Q: What does HISS give for the (11-20) rhombohedral ordered Mg0.5Cd0.5S surface (space group R3m, no. 160) (6.1 Å film)?
A: The calculated energy band gap is 3.79 eV.

Task: estimate the HSE06 hybrid DFT result for MgZnS2 (space group Pmn21).
Answer: calculated energy band gap 3.85 eV